Calculated properties

Crystal	Space group	System	Functional	Remark	Result
MoW2O9	Cmmm	shear strain of +2.25% between the [010] and [100] directions	PBE0@PBE	-	theoretical smallest direct gap 3.155 eV
NaLa4CoO8	Cmmm	-	PBE+U	-	net magnetic moment 0.00 μB per atom
ordered HgS0.5Te0.5	P3m1	-	PBEsol	doubtful	elastic constant C44 10.64 GPa; Poisson's ratio (Hill average) 0.376; longitudinal speed of sound in a polycrystal 2.885 km/s; transverse speed of sound in a polycrystal 1.286 km/s; elastic Debye temperature 139.1 K
ordered Ge0.2Si0.8	C2/m	+2% [010] uniaxial strain	SevenNet-l3i5 (machine-learned potential)	-	energy relative to the unstrained cell 3.099 meV/atom; uniaxial stress, positive in tension 2.357 GPa